Compound  Symmetry  Case  Method  Remark  Result
the second intermediate in the aqueous cleavage of the Si-Si bond of Si(SiH3)(OH)2-SiH3 (a cluster model of silicon) by HF2⁻  -  4 further explicit waters, etchant at 1 mol/L, associative path; at this point: adduct  ωB97M-V/SMD//B3LYP-D4  -  Wiberg index of the scissile Si–Si bond to the leaving group 0.91; IAO charge on the central Si atom 1.13 e; partial charge on the leaving silicon from intrinsic atomic orbital analysis 0.30 e; Wiberg bond index of the newly formed Si–F bond 0.35
Co substituting for Ti at the (113) twin boundary in C54 TiSi2  -  2.79 solute atoms per nm², with a the shortest axis and c the longest  r²SCAN + Landauer transport  this method missed its lab check on pure metals' clean boundaries; the solute changed the boundary's structure; may not be converged  excess specific resistance relative to the clean boundary 0.24 fΩ m²; RA 1.91 fΩ m²; mean electron reflection probability 53.4 %; Landauer conductance divided by cross-sectional area 0.2798 ×10¹⁵ S/m²
Nb4N3  I4/mmm  O migration by the interstitial mechanism, at rest O takes a site of N and pushes that atom out  r2SCAN  not checked against measurements; the lowest interstitial has a host atom off its site, which may take a high barrier to reach; in the undisturbed crystal it would dissolve less, bind to vacancies more strongly and perhaps move faster; a lower path may have been missed; reaching this path from the most stable site may cost more  diffusion barrier in the (001) plane without zero-point correction 3.35 eV; ZPE-corrected diffusion barrier in the (001) plane 3.34 eV
the gas-phase ion-pair formation e⁻ + Mn(SiH3)(CO)5 → Mn(SiH3)(CO)4⁻ + CO⁺ + e⁻  -  -  r²SCAN-D4//ωB97X-D3(BJ)  not checked against measurements  reaction threshold energy from thermochemistry at 0 K 13.06 eV
low-cristobalite SiO2(101) (single-silanol coverage: 4.9 nm⁻²)  -  band of the O-H stretch of weakly hydrogen-bonded OH bonded to Si (one mode per cell) at the reacting site before the step O-HfCl3* + H2 → O-HfHCl2* + HCl (earlier: HfCl4 binds at O-H and loses Cl as HCl), 1.6 nm² cell  HSE06-D3(BJ)  not checked against measurements  surface-normal component of the infrared intensity per cell 81 km/mol
•As≡Ga3 dangling bond with an added H, near the interface of HfO2 on GaAs(110)  -  1.1 Å into the GaAs from interface 2, the lower (110) face of GaAs against HfO2  HISS  one site in one model; a lower structure may be missing; the passivant doesn't stay bonded at the defect; the defect moves or rebonds away from this site; its depth differs with its charge; not checked against measurements  detachment energy of hydrogen as a free atom, with the charge state staying at -1 1.63 eV
amorphous Ga-Zn oxide (Ga:Zn = 1:5)  -  O atom (neighbours Zn at 1.95 Å (which has 4 O), Zn at 1.97 Å (4 O), Zn at 2.01 Å (4 O), Ga at 2.05 Å (3 O); 2.4 Å from the defect) at an O vacancy holding one H (charge -1; as H on metal; the missing O was bonded to 2 Ga and 1 Zn; nearest metals Ga at 1.4 Å, Ga at 1.6 Å, Zn at 1.7 Å, Zn at 3.2 Å and Zn at 3.3 Å)  HSE06 ΔSCF on r²SCAN geometries  not checked against measurements; a learned potential made the glass; it may ionize in a larger cell; metals trap two of the electrons, and in HSE06 such forms are almost never as stable as charge +1; without the cell's charged background, about 0.2 eV higher per unit of positive charge  O 1s XPS binding energy shift vs. the mean over O atoms in the defect-free film -0.38 eV
non-crystalline In-Ga oxide of metal composition In:Ga = 1:2  -  O atom (bonded to 2 In and 1 Ga; 3.34 Å from the defect) at interstitial H (charge +1; as a hydroxyl; nearest metals In at 2.5 Å, In at 2.5 Å, In at 2.7 Å, Ga at 2.7 Å and Ga at 2.7 Å)  r2SCAN  such values missed their lab check; a learned potential made the glass  nuclear quadrupole coupling constant C_Q of ¹⁷O 5.51 MHz; asymmetry η_Q of the quadrupole coupling tensor 0.42
reaction W(s) + Si2H6(g) → WSi2(s) + 3 H2(g)  -  -  optB88-vdW//rev-vdW-DF2  not checked against measurements  ΔE_rxn (electronic) -1.06 eV; reaction free energy at 200 °C with each gas at 1 bar -2.01 eV; reaction free energy at 300 °C with each gas at 1 bar -2.19 eV; reaction free energy at 400 °C with each gas at 1 bar -2.37 eV
free-standing fluorite-type CeO2 (Fm-3m) nanosheet with (111) faces and 5 cation layers  -  at -2% biaxial strain, bare  one-shot HSE06 on r²SCAN+rVV10 orbitals and geometries  not checked against measurements; one-shot gaps come out too wide in this compound; the k-mesh can miss a band edge  χ (mean of both faces) 2.87 eV; calculated energy gap (counting any surface states) 4.5 eV
H3PO4-aided aqueous hydrolysis of Si-O in Si(CH2SiH3)(OH)2-OSiH3, a cluster model of a low-κ film or a silane monolayer  -  3 further explicit waters, etchant at 1 mol/L, associative path  LC-ωPBE-D3(BJ)/SMD//B3LYP-D4  this method missed its lab check  maximum Gibbs energy rise from the reactants or any minimum to a later transition state at 25 °C 92.8 kJ/mol; log10 of the per-bond transition state theory rate in s⁻¹ at 25 °C in 1 M etchant -3.5
ZrF4(ads) → ZrF3(ads) + F(ads) on clean Si-terminated ZrSi2(021), axes c < a < b  -  -  harmonic transition-state theory on r²SCAN+rVV10//rev-vdW-DF2  the same calculation in rev-vdW-DF2 missed its lab check on barriers; an earlier saddle may be higher; only an estimate, as no saddle converged  200 °C forward rate constant, log10(k/s⁻¹) 8.5; 300 °C forward rate constant, log10(k/s⁻¹) 9.5; 400 °C forward rate constant, log10(k/s⁻¹) 10.2; log10(k_rev/s⁻¹) at 300 °C, per site at unit coverages 7.1; log10 of the reactive uptake coefficient per gas-surface collision at T = 300 °C 0.0
wurtzite beryllium monoxide  P6_3mc  Be-site B, net spin 0 μB at charge -1 and 1 μB at charge -2  r2SCAN  it has rearranged away from the named sites; one charge is never the lowest (negative U)  ΔQ (-1/-2) 3.90 amu^½ Å; maximum atomic displacement between charge states -1 and -2 0.60 angstrom
zinc-blende gallium monoarsenide  -  interstitial H neighboring Ga on the As site, charge 0, spin 1/2, about Cs symmetry, nucleus: Ga with 1 H at 1.69 Å and 3 Ga at 2.37 to 2.57 Å, part of the defect and with the most spin  DD-PBE0 on HSE06 geometries  the isotropic part lacks core polarization  ⁶⁹Ga isotropic hyperfine coupling -41.5 MHz; ⁶⁹Ga anisotropic hyperfine parameter b (A∥ = a + 2b) 68.1 MHz
Bi3SbTe6  R-3m  H on Te's site, an ordered alloy, on the 6c site with 3 Bi neighbours at a mean 3.07 Å, in the growth that favours it most, with chemical potentials relative to the elements of -0.71 eV for H and -0.22 eV for Te  r²SCAN+rVV10 with HSE06 band edges  not checked against measurements  defect formation energy E^f for a mid-gap Fermi level 2.39 eV
bare monoclinic-phase ZrO2 (-111) substrate  -  surface Zr atom (bonded to 6 O, and to O of the adsorbate; 1.4 Å below the adsorbate-free surface's top heavy atom; one of 2 alike) beside reacted CF3COOH (split into C2F3O2 (on Zr) and H (on O)), coverage 0.75 per nm²  PBEsol ΔSCF on r²SCAN+rVV10 geometries  its lab check passed, but had no case like this; its calibration, in a metal, may not carry over; other products may be lower; less sure for a transition metal in a compound  Zr 3d5/2 core ionization energy (relative to the vacuum level of the surface with no adsorbate, calibrated using one experimental peak) 186.43 eV
gallium mononitride  P6_3mc  N PKA, wurtzite structure, bonded to 4 Ga, 192-atom cell at 0 K, kicked along [-0.79 -0.21 1 -0.34], 40° from pointing at a bonded neighbour, on a line that passes 1.2 Å from the Ga atom 1.5 Å ahead  r²SCAN molecular dynamics  not checked against measurements; a lower window of damage may have been missed; from the kinematics of one head-on collision with a free atom  threshold H ion energy for any lasting displacement damage 164 eV; threshold He ion energy for any lasting displacement damage 59.3 eV; threshold B ion energy for any lasting displacement damage 41.7 eV; threshold F ion energy for any lasting displacement damage 42.0 eV; threshold Ar ion energy for any lasting displacement damage 53.3 eV; threshold As ion energy for any lasting displacement damage 77.2 eV
surface reaction Si3H8(a) → SiH3SiH2SiH2(a) + H(a) on the Si termination of NbSi2(10-12) in the presence of 13.7 preadsorbed Si atoms per nm²  -  1.53 nm² cell  RPBE//rev-vdW-DF2  the layer has a lower arrangement that the search missed; it binds differently on the clean surface  ΔE_a,app (covered − clean), with gas-phase reference states 1.25 eV
rhombohedral LaAlO3  R-3c  interstitial Mo  r²SCAN with HSE06 band edges  a lower state may be missing; less sure for a partly filled d or f shell; r2SCAN misplaces the host's 4f levels; the host's gap may be too narrow  (1+/2+) level relative to the valence band maximum 3.04 eV; (1+/2+) level's depth below the conduction band minimum 2.28 eV; (0/1+) level relative to the valence band maximum 3.66 eV; donor ionization energy (0/1+) 1.66 eV; acceptor ionization energy (1−/0) 4.58 eV; (1−/0) level's depth below the conduction band minimum 0.74 eV
CuInP2S6-type monolayer of AgBiP2Se6 in its polar form  -  the polar form is taken with its dipole pointing up, doped by two symmetric gates, carriers at 300 K, atoms held fixed, steps are vacuum above minus below, each extrapolated to the plane midway between the outermost atoms  LDA  not checked against measurements  potential step ΔV at 10×10¹³ cm⁻² hole doping 141.8 mV; potential step ΔV at 3×10¹³ cm⁻² hole doping 186.1 mV; potential step ΔV at 1×10¹³ cm⁻² hole doping 194.2 mV; electrostatic potential difference across the undoped stack 199.7 mV; electrostatic potential jump at a sheet electron density of 1×10¹³ cm⁻² 191.8 mV; electrostatic potential jump at a sheet electron density of 3×10¹³ cm⁻² 186.8 mV
an O vacancy near the interface of SiO2 on relaxed Si0.25Ge0.75(001)  -  4.0 Å into the amorphous SiO2 from interface 1, at a site bonded to 2 Si, Fermi level at the VBM of Si0.25Ge0.75, against O2 molecules  HSE06  one site in one model; not converged with the cell's size; not checked against measurements  formation energy, charge state +2 9.00 eV
HfO2 in the polar orthorhombic Pca2_1 structure with Sr replacing 3.12% of the cations and O vacancies on 1.56% (compensating) and 1.56% (uncompensated) of the O sites  -  stress-free, one quasi-random Hf31SrO62 cell  HSE06  not checked against measurements  calculated energy gap (counting any defect levels) 2.6 eV
Si(001)–SiO2 interface  -  O atom (bonded to 2 Si at 1.61 to 1.64 Å with an angle of 134°; 3.1 Å from the defect's centre; 0.3 Å into the amorphous SiO2 from the interface) at a Si dangling bond (backed by three O) with added OH (charge 0; 2.6 Å into the amorphous SiO2 from the interface) in a stack  HSE06 ΔSCF  atoms' shifts narrowly missed their lab check; one small model of the interface  O 1s core-electron binding energy shift (ΔCEBE), zeroed at the interior average of the amorphous SiO2 film without the defect -0.83 eV
bixbyite In2O3  Ia-3  Os on In's site, on the In site with 6 O neighbours at a mean 2.19 Å, net spin 2 μB at charge +3 and 3 μB at charge +2, in a metastable form at charge +2  DD-r²SCAN  the host also self-traps holes; such barriers missed their lab check, and real ones can be far lower  classical hole capture barrier at charge +2 from the configuration coordinate diagram 0.02 eV; Marcus barrier for valence-band hole capture by the +2 charge state 0.01 eV